| compound | case | method | remark | smallest distance between an sulfur atom and any ruthenium atom [angstrom] | Bader charge on the sulfur solute [e] | volume of the S solute's Voronoi cell [Å³] |
|---|---|---|---|---|---|---|
| interstitial S at the asymmetric 70° grain boundary (10 -6 -4 1)/(8 -6 -2 -9) in hcp Ru | site ranked 2 of 76 from the most stable by a learned potential, 0.99 solute atoms per nm² | r²SCAN | the solute changed the boundary's structure | 2.20 | -0.56 | 13.1 |